| Crystal | Symmetry | System | Theory | Remark | Result |
|---|---|---|---|---|---|
| Ta3Nb3C2N4 | C2 | - | BLYP | - | density of states within about 0.4 eV of the Fermi level 0.251 states/eV per atom |
| CsCl-type RuSi | Pm-3m | Ga replacing Si, substitution level 1/16 | LDA (VWN) | - | density of states within about 0.4 eV of the Fermi level 0.164 states/eV per atom |
| rutile WO2 | P42/mnm | - | DFT (LDA) | - | density of states within about 0.4 eV of the Fermi level 0.319 states/eV per atom |
| VTiSi₄ | P2₁/m | W replacing vanadium, substitution level 1/4 | DFT (LDA) | - | density of states within about 0.4 eV of the Fermi level 0.518 states/eV per atom |
| ZrSSe | P-6m2 | - | DFT (LDA) | - | density of states within about 0.4 eV of the Fermi level 0.332 states/eV per atom |
| W2HfTiO8 | Pmmm | - | SCAN | - | density of states within about 0.4 eV of the Fermi level 0.444 states/eV per atom |
| CrB-type ZrSi | - | neutral vacancy on the Zr sublattice, 28-atom simulation cell | DFT-PBE | - | density of states within about 0.4 eV of the Fermi level 0.408 states/eV per atom |
| CuAu-type BiNa | - | Ge replacing Bi, x_Ge = 6.25% | DFT (LDA) | - | density of states within about 0.4 eV of the Fermi level 0.380 states/eV per atom |
| Ge₇C | P3m1 | P replacing Ge (site 5 of 7), substitution level 1/28 | rev-vdW-DF2 | - | density of states within about 0.4 eV of the Fermi level 0.157 states/eV per atom |
| IrRu₃O₈ | P2/m | - | BLYP | - | density of states within about 0.4 eV of the Fermi level 0.531 states/eV per atom |
| Ni₃CoSi₄ | R3 | C replacing Si (next to 1 Co, 6 Ni and 6 Si), substitution level 1/16 | DFT-PBE | - | density of states within about 0.4 eV of the Fermi level 0.360 states/eV per atom |
| Re₂S₃Se | P3m1 | - | LAK | - | density of states within about 0.4 eV of the Fermi level 0.715 states/eV per atom |
| RuBr₃ | P6₃/mcm | neutral vacancy on the Ru sublattice, biaxial ε_∥ = +1.2% on (0001), 24 atoms/cell | r2SCAN+rVV10 | doubtful | density of states within about 0.4 eV of the Fermi level 0.841 states/eV per atom |
| Zr₄CN₃ | Pm-3m | neutral vacancy on the N sublattice, 32-atom simulation cell | DFT-PBEsol | - | density of states within about 0.4 eV of the Fermi level 0.301 states/eV per atom |
| Al₄Ni₃ | P-1 | neutral vacancy on the Al sublattice (site 1 of 2), 35-atom simulation cell | DFT-PBE | - | density of states within about 0.4 eV of the Fermi level 0.524 states/eV per atom |
| TiNbC2 | P4/mmm | - | WC | doubtful | density of states within about 0.4 eV of the Fermi level 0.319 states/eV per atom; energy of mixing from TiC and NbC in the Fm-3m structure -23.89 meV/atom |
| NbTa₂Ge₆ | C222 | vanadium replacing Ta, substitution level 1/8 | DFT (r2SCAN) | - | density of states within about 0.4 eV of the Fermi level 0.332 states/eV per atom |
| HfZrGe2S8 | P422 | - | DFT-PBE | - | density of states within about 0.4 eV of the Fermi level 0.117 states/eV per atom |
| Li2Ag2Sn2Sb3As | Fmm2 | - | DFT (r2SCAN) | - | density of states within about 0.4 eV of the Fermi level 0.174 states/eV per atom |
| BaTi2As2O | P4/mmm | neutral Ti interstitial, 24-atom cell | MS2 | - | density of states within about 0.4 eV of the Fermi level 0.629 states/eV per atom |
| IrBa₂O₄ | I4/mmm | - | r2SCAN+D3(BJ)-ATM | - | density of states within about 0.4 eV of the Fermi level 0.424 states/eV per atom |
| MnAg₂SiO₄ | P-3m1 | Pb replacing Ag, 25% Pb-doped, at a (0001) biaxial strain of +3% (ordered structure's axes) | DFT-PBEsol | - | density of states within about 0.4 eV of the Fermi level 0.247 states/eV per atom; spin polarisation near the Fermi level -52.59 %; net spin moment of the cell 5.469 μB; largest spin moment on one atom 2.628 μB |
| Ni₅Co₄Fe₃ | Pmm2 | Au replacing Co (site 1 of 4), x_Au = 25% | MS2 | - | density of states within about 0.4 eV of the Fermi level 0.569 states/eV per atom; spin polarisation near the Fermi level -41.64 %; net spin moment of the cell 17.11 μB; largest spin moment on one atom 3.052 μB |
| Nb4CN3 | Cmmm | B substituting for N (site 2 of 2), 16.7% B | DFT-PBEsol | - | density of states within about 0.4 eV of the Fermi level 0.411 states/eV per atom |
| MoP | P-6m2 | - | DFT-PBE | - | density of states within about 0.4 eV of the Fermi level 0.405 states/eV per atom |
| WN | P3m1 | neutral vacancy on the N sublattice, 36-atom simulation cell | DFT (r2SCAN) | - | density of states within about 0.4 eV of the Fermi level 0.634 states/eV per atom |
| Hf2CN | P-3m1 | - | DFT (r2SCAN) | - | density of states within about 0.4 eV of the Fermi level 0.270 states/eV per atom |
| Th3Al2 | P4/mbm | Sr substituting for Th (14-fold site), 1 in 18 | DFT (r2SCAN) | doubtful: the cell's symmetry or starting geometry may have kept it from a lower structure | density of states within about 0.4 eV of the Fermi level 1.023 states/eV per atom |
| Si₃C | P3m1 | - | DFT (LDA) | - | density of states within about 0.4 eV of the Fermi level 0.200 states/eV per atom |
| Ni₃CoSi₈ | Pmmm | Cu replacing Ni (site 1 of 2), substitution level 1/6 | MS2 | - | density of states within about 0.4 eV of the Fermi level 0.225 states/eV per atom |
| Sn₂STe₂Se | P2/m | - | PBEsol+D3(BJ) | - | density of states within about 0.4 eV of the Fermi level 0.347 states/eV per atom |
| Al₄PBi₂Sb | P3m1 | - | SCAN | - | density of states within about 0.4 eV of the Fermi level 0.047 states/eV per atom |